Simulation summary

crystal; symmetry; system; functional; remark; result
ferroelectric orthorhombic HfO2; -; neutral missing Hf atom, 24-site supercell; WC; -; "cell spin magnetic moment 4 Bohr magnetons; maximum atom-resolved spin moment 0.905 Bohr magnetons"
MgTiN2; Pnma; Ti-site vanadium, 12.5% V-doped; mBJ; -; "cell spin magnetic moment 1 Bohr magnetons; maximum atom-resolved spin moment 0.841 Bohr magnetons"
SrSi2; Pnma; neutral Sr vacancy (9-fold site), 24-atom cell; PBE; doubtful: the moment doesn't fit the electron count, so bands are partly filled on this k-mesh; "cell spin magnetic moment 0.746 Bohr magnetons; maximum atom-resolved spin moment 0.057 Bohr magnetons"
Ga2Te2S; Cc; neutral missing Ga atom (next to 1 S and 3 Te), 40-site supercell; r²SCAN; doubtful; cell spin magnetic moment 0.998 Bohr magnetons
InGaO3; R32; Ga-site Pb, 1-in-8 replacement; PBEsol; doubtful; "cell spin magnetic moment 0.480 Bohr magnetons; maximum atom-resolved spin moment 0.111 Bohr magnetons"
In3Al2PAs4; Cm; As-site Sn (site 1 of 4), 1-in-12 replacement; HSE06; doubtful: the k-mesh, or the interpolation on it, may be too coarse; "cell spin magnetic moment 0.000 Bohr magnetons; maximum atom-resolved spin moment 0.000 Bohr magnetons"
HfZrSiGeO8; I-4; Zr-site Nb, 1-in-4 replacement; r²SCAN; -; "cell spin magnetic moment 1 Bohr magnetons; maximum atom-resolved spin moment 0.576 Bohr magnetons"
MgZn3O4; P-4m2; O-site P (next to 4 Zn), 1-in-16 replacement; r2SCAN+rVV10; doubtful; "cell spin magnetic moment 0.333 Bohr magnetons; maximum atom-resolved spin moment 0.093 Bohr magnetons"
CdZnS2; P3m1; S-site As (site 1 of 6), 5.56% As-doped; PBE+U; doubtful: the moment doesn't fit the electron count, so bands are partly filled on this k-mesh; "cell spin magnetic moment 0.751 Bohr magnetons; maximum atom-resolved spin moment 0.159 Bohr magnetons"
Hf2GeSiO8; I-4; Ta substituting for Hf (site 2 of 2), 1 in 4; revPBE; -; "cell spin magnetic moment 1 Bohr magnetons; maximum atom-resolved spin moment 0.713 Bohr magnetons"
Mg2Zn3SeTe4; Cm; neutral Mg vacancy (next to 4 Te), 30-atom cell; PBE+D3(BJ); doubtful; "cell spin magnetic moment 0.238 Bohr magnetons; maximum atom-resolved spin moment 0.038 Bohr magnetons"
MgSnO2; Cm; O-site F (site 5 of 6), 1-in-16 replacement; r2SCAN+D3(BJ); -; "cell spin magnetic moment 1 Bohr magnetons; maximum atom-resolved spin moment 0.026 Bohr magnetons"
LiAsF6; R-3; neutral F interstitial, 32-site supercell; LAK; -; "cell spin magnetic moment 1 Bohr magnetons; maximum atom-resolved spin moment 0.748 Bohr magnetons"
RhF3; R-3c; neutral missing F atom, 32-site supercell; PBEsol; doubtful: the moment doesn't fit the electron count, so bands are partly filled on this k-mesh; "cell spin magnetic moment 0.890 Bohr magnetons; maximum atom-resolved spin moment 0.279 Bohr magnetons"
AlB4P5; Cm; neutral missing P atom (site 4 of 5), 30-site supercell; PBE; -; "cell spin magnetic moment 1 Bohr magnetons; maximum atom-resolved spin moment 0.069 Bohr magnetons"
InSb; Cmc21; In-site Ti, +3.6% equibiaxial strain parallel to (11-20), Ti doping level 25%; LDA; -; "cell spin magnetic moment 1.004 Bohr magnetons; maximum atom-resolved spin moment 0.678 Bohr magnetons"
In7As6Sb; I-4m2; neutral In vacancy (site 4 of 4), 28-atom cell; PBE+D3; doubtful; "cell spin magnetic moment 0.000 Bohr magnetons; maximum atom-resolved spin moment 0.000 Bohr magnetons"
anhydrite (CaSO4); Cmcm; In substituting for Ca, 1 in 8; LDA; -; "cell spin magnetic moment 0.999 Bohr magnetons; maximum atom-resolved spin moment 0.482 Bohr magnetons"
Al4PAs3; Pmm2; neutral Al vacancy (next to 4 As), under -2.4% of biaxial strain in the (001) plane, 32-atom cell; PBEsol; doubtful; "cell spin magnetic moment 0.409 Bohr magnetons; maximum atom-resolved spin moment 0.036 Bohr magnetons"
Y2ScInN4; C2/m; neutral missing In atom, 32-site supercell; PBEsol; doubtful: the moment doesn't fit the electron count, so bands are partly filled on this k-mesh; "cell spin magnetic moment 1.784 Bohr magnetons; maximum atom-resolved spin moment 0.208 Bohr magnetons"
Ge3Si3N8; R3; neutral missing Ge atom, 28-site supercell; PBE; -; "cell spin magnetic moment 4 Bohr magnetons; maximum atom-resolved spin moment 0.507 Bohr magnetons"
rutile MgF2; -; Mg-site In, 1-in-8 replacement; PBEsol; -; "cell spin magnetic moment 0.926 Bohr magnetons; maximum atom-resolved spin moment 0.160 Bohr magnetons"
β-MgCl2; P-3m1; Mg-site Au, 1-in-9 replacement; PBE+D3(BJ); -; "cell spin magnetic moment 1 Bohr magnetons; maximum atom-resolved spin moment 0.436 Bohr magnetons"
W2MoS3Se3; -; Se-site P (site 3 of 3) in a sheet, 11.1% P-doped; PBEsol; doubtful: the moment doesn't fit the electron count, so bands are partly filled on this k-mesh; "cell spin magnetic moment 0.556 Bohr magnetons; maximum atom-resolved spin moment 0.091 Bohr magnetons"
HfZrO4; P-4m2; Bi substituting for Hf, 25% Bi; r²SCAN; -; "cell spin magnetic moment 1 Bohr magnetons; maximum atom-resolved spin moment 0.177 Bohr magnetons"
InAlPAs; Pm; Ge substituting for As (site 2 of 3), 1 in 6; PBEsol; doubtful; "cell spin magnetic moment 0.408 Bohr magnetons; maximum atom-resolved spin moment 0.064 Bohr magnetons"
Cd2SeTe; P-4m2; Se-site Sb, 12.5% Sb-doped; PBEsol; doubtful; "cell spin magnetic moment 0.252 Bohr magnetons; maximum atom-resolved spin moment 0.038 Bohr magnetons"
BN; Fmm2; neutral missing B atom, 24-site supercell; LDA; doubtful: the moment doesn't fit the electron count, so bands are partly filled on this k-mesh; "cell spin magnetic moment 2.5 Bohr magnetons; maximum atom-resolved spin moment 0.310 Bohr magnetons"
monoclinic ZrO2; -; O-site N (4-fold site), 12.5% N-doped; PBE; -; "cell spin magnetic moment 1 Bohr magnetons; maximum atom-resolved spin moment 0.459 Bohr magnetons"
Li8BC7; C2/m; well-separated dopants; r²SCAN; -; "cell spin magnetic moment 2 Bohr magnetons; maximum atom-resolved spin moment 0.371 Bohr magnetons; energy of the pair relative to the two isolated defects -0.009 eV"
MgO; Fm-3m; neutral Mg vacancy, 32-atom cell; r²SCAN; -; "cell spin magnetic moment 2 Bohr magnetons; maximum atom-resolved spin moment 0.172 Bohr magnetons"
ZrTi3O8; Pm; neutral missing Ti atom (site 2 of 3), 24-site supercell; r²SCAN; -; cell spin magnetic moment 2 Bohr magnetons